Simulation summary

Task: estimate the Hartree-Fock+SOC result for BaSr2O3 (Immm, orthorhombic).
Answer: minimum optical phonon frequency ω_min at the Γ point (imaginary modes negative) 87.16 1/cm